Relaxed structures from a DFT study of a free-standing 1.18 nm thick (111) film of Mo (Im-3m); 13 atomic layers, with 5.8 H atoms/nm² adsorbed in an ordered layer on the top face

They can include metastable forms, forms that only their symmetry keeps from distorting, and reference structures, such as a clean host or a free molecule. Many lattices were held, and may come from another functional.

A film (1 H and 13 Mo atoms), relaxed in PBEsol:
14
Lattice="4.4605 0 0 2.2303 3.8629 0 0 0 25.9" pbc="T T F"
Mo 6.571 3.803 7.87
Mo 4.34 2.515 8.583
Mo 2.113 1.23 9.274
Mo 6.569 3.802 10.302
Mo 4.342 2.515 11.156
Mo 2.109 1.225 12.09
Mo 6.577 3.804 12.988
Mo 4.34 2.511 13.905
Mo 2.123 1.23 14.77
Mo 6.567 3.794 15.717
Mo 4.342 2.507 16.611
Mo 2.115 1.223 17.44
Mo 6.661 3.842 18.169
H 1.442 0.759 19.126

A film (1 H and 13 Mo atoms), relaxed in PBEsol:
14
Lattice="4.4605 0 0 2.2303 3.8629 0 0 0 25.9" pbc="T T F"
Mo 0.048 0.028 7.803
Mo 4.504 2.602 8.517
Mo 2.272 1.313 9.219
Mo 0.04 0.027 10.238
Mo 4.498 2.603 11.094
Mo 2.264 1.316 12.023
Mo 0.032 0.029 12.924
Mo 4.492 2.607 13.848
Mo 2.258 1.318 14.735
Mo 0.025 0.031 15.643
Mo 4.505 2.614 16.596
Mo 2.249 1.318 17.354
Mo 0.068 0.056 18.1
H 3.591 2.16 18.409

A film (1 H and 13 Mo atoms), relaxed in PBEsol:
14
Lattice="4.4605 0 0 2.2303 3.8629 0 0 0 25.9" pbc="T T F"
Mo 2.235 3.861 7.818
Mo 4.47 2.57 8.532
Mo 2.242 1.281 9.234
Mo 2.243 3.855 10.253
Mo 4.476 2.566 11.108
Mo 2.25 1.275 12.037
Mo 2.251 3.849 12.937
Mo 4.482 2.56 13.861
Mo 2.257 1.269 14.748
Mo 2.26 3.842 15.655
Mo 4.473 2.563 16.607
Mo 2.266 1.264 17.366
Mo 4.448 0.002 18.112
H 5.361 2.071 18.417

A film (1 H and 13 Mo atoms), relaxed in PBEsol:
14
Lattice="4.4605 0 0 2.2303 3.8629 0 0 0 25.9" pbc="T T F"
Mo 0.063 0.06 7.826
Mo 4.524 2.636 8.538
Mo 2.294 1.344 9.229
Mo 0.063 0.063 10.257
Mo 4.524 2.636 11.11
Mo 2.294 1.353 12.043
Mo 0.063 0.058 12.941
Mo 4.524 2.643 13.859
Mo 2.294 1.342 14.722
Mo 0.063 0.075 15.669
Mo 4.524 2.645 16.563
Mo 2.294 1.353 17.393
Mo 2.294 3.831 18.122
H 2.294 2.167 19.081

A film (1 H and 13 Mo atoms), relaxed in r2SCAN:
14
Lattice="4.4605 0 0 2.2303 3.8629 0 0 0 25.9" pbc="T T F"
Mo 0.063 0.054 7.731
Mo 4.524 2.635 8.457
Mo 2.294 1.344 9.168
Mo 0.063 0.062 10.192
Mo 4.524 2.636 11.069
Mo 2.294 1.353 12.027
Mo 0.063 0.06 12.932
Mo 4.524 2.644 13.865
Mo 2.294 1.343 14.745
Mo 0.063 0.075 15.722
Mo 4.524 2.648 16.609
Mo 2.294 1.362 17.465
Mo 2.294 3.838 18.205
H 2.294 2.152 19.167
